- otherwise H-covered Si(001)-2×1, reaction Ge2H6(g) → Ge2H5* + H* (dissociative adsorption) at neighbouring atoms of two dimers in one row (bare Si and bare Si), 2.36 nm² cell: RPBE//r²SCAN+rVV10 (remark: not checked against measurements) adsorption energy of the reactant before it reacts (negative values mean binding) 0.33 eV, reaction energy relative to the separated reactants -2.16 eV
- α-cristobalite SiO₂(101) with 4.9 ≡Si-OH per nm² (one OH per surface Si bearing it), etch step (*CH2)2(*O)SiF + H(g) → (*CH2)(*O)SiHF + *CH2• (H• breaking the Si-C back bond, from the Si side; CH2 in place of two of the site's O neighbours), 1.63 nm² surface cell: rev-vdW-DF2//r²SCAN+rVV10 (remark: not checked against measurements) ΔE_ads before reaction (negative if bound) -0.06 eV, reaction energy from the separated reactants to the product 0.13 eV
- Si(001)-(2×1):H surface, apart from the reacting sites, reaction SiHCl3(g) → SiHCl2* + Cl* (dissociative adsorption) at the two atoms of one dimer (bare Ge and bare Ge), 2.36 nm² surface cell: HSE06-D3(BJ)//r²SCAN+rVV10 (remark: not checked against measurements) adsorption energy of the reactant before it reacts (negative values mean binding) -0.54 eV, reaction energy relative to the separated reactants -1.93 eV
- pristine amorphous HfO₂ surface, ligand transfer O* + NbF5 → O-NbF4* + F*, which hands F to a top Hf atom (originally bonded to 5 O), 1.19 nm² surface cell: RPBE//r²SCAN+rVV10 (remark: not checked against measurements; a ligand has nearly transferred in the adsorbed state; one patch of a glass that a learned potential made) ΔE_ads before reaction (negative if bound) -1.67 eV